Compound, Symmetry, Case, Method, Remark, Isotropic ²⁹Si hyperfine coupling a [MHz], Axial ²⁹Si hyperfine coupling b (A∥ = a + 2b) [MHz]
diamond cubic Si, Fd-3m, "S on Si's site next to interstitial O, charge +1, spin 1/2, about C1 symmetry, nucleus: Si with 4 Si at 2.35 to 2.36 Å, 3.64 Å from the atom with the most spin", HSE06 hybrid DFT, the isotropic part lacks core polarization, -36.2, -2.72